compound; space group; case; method; remark; result
4H-SiC(0001), with one OH on each top Si atom; -; ordered monolayer of the silanetriol C6H7F9O3Si (O-H* + R-Si(OH)3 → O-Si(OH)2R* + H2O, R = 1H,1H,2H,2H-perfluorohexyl), molecular coverage 3.05 nm⁻², 1 per periodic cell; optB88-vdW on rev-vdW-DF2 geometries; "this kind of calculation missed its lab check; on the hexagonally stacked one of this polytype's two terraces; such changes were mostly too negative; the silanes aren't cross-linked; the uncoated slab has two close forms, which differ in work function"; coating-induced work function change Δφ from the vacuum level shift under flat-band conditions 0.33 eV
B–O bond scission by HF(aq) in the B(OH)2-OSi(OH)3 cluster model of borosilicate glass; -; 1 M etchant, 6 more waters treated explicitly, associative channel; ωB97M-V/SMD//B3LYP-D4; this method missed its lab check; "contribution of the gas-phase electronic energy to Δ‡G at T = 25 °C -48.8 kJ/mol; continuum solvation contribution to ΔG‡ at 25 °C 7.0 kJ/mol; ZPE part of the Gibbs barrier (25 °C) 18.2 kJ/mol; thermal enthalpy contribution to the Gibbs free energy of activation at 25 °C -5.9 kJ/mol; entropic contribution (−TΔS‡) to the Gibbs free energy of activation at 25 °C 69.6 kJ/mol"
clean MgO(100); -; "surface Mg atom (bonded to 5 O, and to F of the adsorbate; 0.3 Å above the adsorbate-free surface's top heavy atom) beside reacted XeF2 (split into Xe (with no bond to the surface) and 2 × F (on Mg)), areal coverage of 0.71 per square nanometer"; HSE06 ΔSCF on r2SCAN+rVV10 geometries; "its lab check passed, but had no case like this; its calibration, in a metal, may not carry over; other products may be lower"; Mg 2p3/2 BE (vs. E_vac of the adsorbate-free surface, one-point calibration to experiment) 53.96 eV
C; Fd-3m; complex formed by a substitutional aluminum impurity and a substitutional beryllium impurity (Al(C)–Be(C)), charge +1, spin 1, about C3v symmetry, nucleus: Be with 6 C at 1.66 to 1.85 Å and 1 Al at 1.94 Å, part of the defect, 3.46 Å from the atom with the most spin; HSE06; -; "A_iso(⁹Be) 0.72 MHz; axial component b of the beryllium-9 hyperfine tensor (A∥ = A_iso + 2b) 0.05 MHz; e²qQ/h (⁹Be) 1.17 MHz; quadrupolar asymmetry parameter η_Q 0.00; spin-up minus spin-down electron count in the atom's Voronoi cell 0.016 electrons; local s-channel spin population (PAW-sphere projection) -0.001 electrons"